DFT-HSE06 predicts that rhombohedral In2Ga2AsP3 in R3m has an excess enthalpy over a mechanical mixture of R-3m InGaP2 and R-3m InGaAs2 of 1.422 meV per atom.